According to MACE-MPA-0 (machine-learned potential), In2Pu (space group Fd-3m) (remark: without LO-TO splitting) has a highest zone-center phonon frequency of 210 cm⁻¹.

According to GGA-PBEsol, Bi2NiCoZr2 (space group P-4m2) has a bulk modulus of 126 GPa.

At the CHGNet 0.3.0 (machine-learned potential) level, fluorite-type silica shows an energy relative to the P3121 structure of 1162 meV/atom.

At the PET-OMat-S (machine-learned potential) level, Ag3Ni3La2Sr (space group P-62m) shows an elastic constant C44 of 22.25 GPa and a Poisson's ratio (Hill average) of 0.421.

At the r2SCAN+rVV10 level, W2Ru5Ir (space group Amm2) shows a volume of 14.0 Å³ per atom.

According to PET-OMat-S (machine-learned potential), Nb3HfO6 (space group R-3) (remark: without LO-TO splitting) has a highest zone-center phonon frequency of 775 cm⁻¹.

According to r2SCAN+SOC, iridium oxide (space group P4_2/mnm) (sheared by +1.12% between the [100] and [001] axes) has a density of states within about 0.2 eV of the Fermi level of 0.455 states/eV per atom, an energy relative to the unstrained cell of 0.481 meV/atom and a shear stress of 1.291 GPa.

At the r2SCAN meta-GGA level, PdFe3Ir3 (space group Cmcm) shows a lattice constant a of 3.866 Å, a lattice constant b of 25.43 Å, a lattice constant c of 3.879 Å, a density of 14.81 g/cm³, a mean distance to the nearest neighbour of 2.573 Å and a shortest distance from Pd to its first shell of neighbours of 2.600 Å.

According to r2SCAN meta-GGA, In2CoAu2Ag (space group P3m1) has a density of states within about 0.2 eV of the Fermi level of 0.538 states/eV per atom.

At the HSE06 hybrid DFT level, ordered Ba2CaSn0.5Ge0.5Te4 (space group C2/m) (sheared by +3% between the [001] and [010] axes) shows a calculated smallest direct gap of 2.145 eV.

At the r2SCAN meta-GGA level, ZrVMoN3 (space group I4mm) (remark: doubtful: a missing or small moment may come from starting with too little spin, or none) shows a volume of 10.6 Å³ per atom.

According to r2SCAN+SOC, AlZr3S (space group Cmcm) has a volume of 20.2 Å³ per atom.

According to GGA-PBEsol, MnNaKH6 (space group I-4m2) has a volume of 12.6 Å³ per atom.

At the r2SCAN meta-GGA level, Ta5Cr2 (space group R-3m) (+0.75% biaxial strain in the (0001) plane) shows a lattice constant a of 4.562 Å, a lattice constant c of 18.99 Å, a density of 14.68 g/cm³, a mean distance to the nearest neighbour of 2.617 Å, a shortest distance from Ta to its first shell of neighbours of 2.584 Å and a longest distance from Ta to its first shell of neighbours of 3.215 Å.

At the TASK level, Hf2NbCr3N6 (space group P3m1) shows a calculated band gap of 0.00 eV.

At the GGA-PBEsol level, BiZnBaSb (space group I4/mmm) shows an elastic constant C33 of 47.51 GPa, an elastic constant C44 of 23.05 GPa, a Poisson's ratio (Hill average) of 0.259, a longitudinal speed of sound in a polycrystal of 3.087 km/s, a transverse speed of sound in a polycrystal of 1.762 km/s and an elastic Debye temperature of 187.9 K.